{"compound": "Cu4MnSe4", "space_group": "I-42m", "system": "(001) surface, 11.1 Å film", "method": "DFT-HSE06", "calculated energy gap [eV]": 0.00}
{"compound": "monoclinic Ta3Mo8", "space_group": "C2/m", "system": "Hf substitutional on Ta (HfTa) (site 2 of 2), sublattice concentration 1/9", "method": "r2SCAN+rVV10", "remark": "doubtful: it includes the strain energy of another functional's geometry", "substitutional energy [eV]": 0.26}
{"compound": "YPdZn", "space_group": "P-62m", "method": "AM05", "density of states N(E) averaged over approximately EF ± 0.4 eV [states/eV per atom]": 0.660}
{"compound": "Cd3HgS2Se2", "space_group": "R3m", "system": "(11-20) surface, 10.5 Å film", "method": "r2SCAN+D4", "EA [eV]": 4.51}
{"compound": "tetragonal AgCuGa4", "space_group": "P4/mmm", "method": "DFT-PBEsol", "ΔEf [eV atom⁻¹]": -0.05}
{"compound": "rhombohedral CsICl6(11-20) slab", "space_group": "R-3m", "system": "film thickness 15.0 Å", "method": "DFT-r2SCAN", "surface formation energy [J/m2]": 0.04}
{"compound": "monoclinic In3Ga3Al2Sb8", "space_group": "Cm", "system": "Ge substitutional on Ga (GeGa) (site 1 of 3), sublattice concentration 1/9", "method": "PET-OMAD-S+D3(BJ) (machine-learned potential)", "substitutional energy [eV]": 0.61}
{"compound": "hexagonal Zr5CoPb3", "space_group": "P63/mcm", "system": "Al substitutional on Co (AlCo), sublattice concentration 1/4", "method": "rev-vdW-DF2", "remark": "doubtful: it includes the strain energy of another functional's geometry", "substitutional energy [eV]": -0.39}